Formula	Symmetry	Case	Functional	Remark	Defect formation energy [eV]
NbTaC2	P31m, trigonal	Nb_i (q = 0) center, 36-atom cell, from the pure elements	GGA-PBEsol	-	0.1
ZnGaBi	F-43m	neutral Bi-on-Ga antisite, 24-atom cell, from the pure elements	r²SCAN	doubtful	0.6
LuSi2TaO8	I-4m2	neutral Si vacancy (site 2 of 2), 36-atom cell, from the pure elements	HSE	-	11.8
RhTeBr	-	V_Te (q = 0) center in a sheet, 36-atom cell, from the pure elements	SevenNet-0 (machine-learned potential)	doubtful	2.0
Ni3C	P6_322, hexagonal	C_Ni (q = 0) center, 24-atom cell, Ni-rich	MACE-MPA-0 (machine-learned potential)	-	2.9
Zn3GeSb4	I-42m, tetragonal	Ge_Zn (q = 0) center (site 1 of 2), 32-atom cell, from the pure elements	PET-OMAD-S (machine-learned potential)	-	-0.5
SnSc4C2Sb	P-6m2, hexagonal	V_Sc (q = 0) center (site 1 of 2), 32-atom cell, from the pure elements	HSE	doubtful: it includes the strain energy of another functional's geometry	5.0
MgZn2S3	P63mc	neutral Mg interstitial, 36-atom cell, from the pure elements	HSE	doubtful: it includes the strain energy of another functional's geometry	2.5
CdO	P63mc	neutral O interstitial, 32-atom cell, O-rich	HSE	doubtful: it includes the strain energy of another functional's geometry	1.7
Ti5ZrC6	P4/mmm, tetragonal	V_Zr (q = 0) center, 48-atom cell, from the pure elements	SevenNet-0 (machine-learned potential)	-	6.9
RhKCs2Cl6	Fm-3m, cubic	V_Cl (q = 0) center, 40-atom cell, from the pure elements	r²SCAN+D3(BJ)	-	2.6
Al6Ni4CoRh	Pmm2, orthorhombic	V_Ni (q = 0) center (site 2 of 4), 24-atom cell, from the pure elements	r²SCAN+rVV10	doubtful: it includes the strain energy of another functional's geometry	1.0
TaNb14Sn	P4/mmm	neutral Nb vacancy (site 1 of 5), 32-atom cell, from the pure elements	HSE	doubtful: it includes the strain energy of another functional's geometry	2.9
SnGa2ZnN4	I-4, tetragonal	Sn_Zn (q = 0) center, 40-atom cell, from the pure elements	GGA-PBEsol	-	2.7
HgTl2SiSe4	I-42m, tetragonal	Si_Hg (q = 0) center, 32-atom cell, from the pure elements	PET-MAD-S 1.6 (machine-learned potential)	-	0.9
Al3Ru6Ta2Ti	P-3m1, trigonal	V_Ru (q = 0) center (next to 4 Al and 4 Ta), 36-atom cell, from the pure elements	MACE-MPA-0 (machine-learned potential)	-	2.7